amorphous Ga-Zn-O with Ga:Zn = 2:1, H atom (neighbours Ga at 1.69 Å (which has 3 O), Ga at 1.74 Å (3 O); nearest O at 2.60 and 2.63 Å) at an O vacancy holding one H (charge 0; as H on metal; the missing O was bonded to 2 Ga and 1 Zn; nearest metals Ga at 1.8 Å, Ga at 1.8 Å, Zn at 2.2 Å, Ga at 3.0 Å and Zn at 3.1 Å) by HSE06 on r2SCAN geometries (remark: not checked against measurements; a learned potential made the glass; this form is never the stable one in HSE06) → isotropic ¹H HFCC 1.6 MHz, principal value of A(¹H) with the smallest magnitude 0.5 MHz, second-strongest principal hyperfine coupling to the hydrogen-1 nucleus 0.6 MHz, principal value of A(¹H) with the largest magnitude 3.6 MHz
amorphous InGaZnO4, H atom (neighbours Ga at 1.70 Å (which has 5 O), In at 1.88 Å (4 O); nearest O at 2.31 and 2.37 Å) at an O vacancy with one H 2.9 Å away (charge 0; as H on metal; the missing O was bonded to 3 In and 1 Ga; the metals nearest to the vacant site are In at 1.8 Å, In at 2.2 Å, Ga at 2.2 Å, In at 3.4 Å and In at 3.6 Å) by r²SCAN (remark: not checked against measurements; a learned potential made the glass; it may ionize in a larger cell; this form is never the stable one in HSE06) → isotropic ¹H HFCC 156 MHz, principal value of A(¹H) with the smallest magnitude 153 MHz, second-strongest principal hyperfine coupling to the hydrogen-1 nucleus 155 MHz, principal value of A(¹H) with the largest magnitude 160 MHz